DFT results

monoclinic ordered Hf₀.₄Zr₀.₆N (C2/m, #12), under +3% shear between [001] and [010] by PET-OMat-S (machine-learned potential) → energy relative to the unstrained cell 5.399 meV/atom, shear stress 4.872 GPa
tetragonal calcium metaniobate (P4₂/mnm, #136), under biaxial strain of -2.4% in the (001) plane by PET-OMAD-S (machine-learned potential) → energy relative to the unstrained cell 13.94 meV/atom, mean in-plane stress, positive in tension -7.683 GPa
cubic BTO (Pm-3m, #221), under +3.6% shear between [110] and [001] by DFT-LDA → energy relative to the unstrained cell 6.602 meV/atom, shear stress 4.783 GPa
NaLaRu2O6 (I-42m), -1.6% biaxial strain in the (001) plane by SevenNet-0 (machine-learned potential) → energy relative to the unstrained cell 3.477 meV/atom, mean in-plane stress, positive in tension -2.943 GPa
rhombohedral LaRbS₂ (R-3m, #166), (10-10)-plane biaxial strain: +2.4%, cell clamped out of plane by PET-OMAD-S (machine-learned potential) → energy relative to the unstrained cell 8.415 meV/atom, mean in-plane stress, positive in tension 1.900 GPa
rhombohedral ordered Sn₀.₁Ge₀.₂Si₀.₇ (R3m, #160), under biaxial strain of +0.75% in the (0001) plane by DFT (PBE) → energy relative to the unstrained cell 1.312 meV/atom, mean in-plane stress, positive in tension 1.292 GPa
monoclinic PbGeCSi (Pm, #6), (001)-plane biaxial strain: +1.5%, cell clamped out of plane by DFT (PBEsol) → energy relative to the unstrained cell 3.121 meV/atom, mean in-plane stress, positive in tension 1.504 GPa
beta-tin (I4₁/amd, #141), under biaxial strain of -0.5% in the (110) plane by GFN1-xTB (tight binding) → energy relative to the unstrained cell 0.835 meV/atom, mean in-plane stress, positive in tension -0.985 GPa
Mn5Si3 (P63/mcm), -3% biaxial strain in the (0001) plane by PET-OMat-S (machine-learned potential) → energy relative to the unstrained cell 21.86 meV/atom, mean in-plane stress, positive in tension -11.34 GPa
L12 PdCu3 (Pm-3m), -1.5% biaxial strain in the (001) plane by PET-MAD-S 1.6 (machine-learned potential) → energy relative to the unstrained cell 2.807 meV/atom, mean in-plane stress, positive in tension -2.624 GPa
monoclinic Ga₄InYN₆ (Cm, #8), under biaxial strain of +2.4% in the (010) plane by GFN1-xTB (tight binding) → energy relative to the unstrained cell 6.967 meV/atom, mean in-plane stress, positive in tension 3.626 GPa
monoclinic ordered InP₀.₇₅As₀.₁₂₅Sb₀.₁₂₅ (Cm, #8), under +1.12% shear between [001] and [010] by PET-MAD-S 1.6 (machine-learned potential) → energy relative to the unstrained cell 0.378 meV/atom, shear stress 0.372 GPa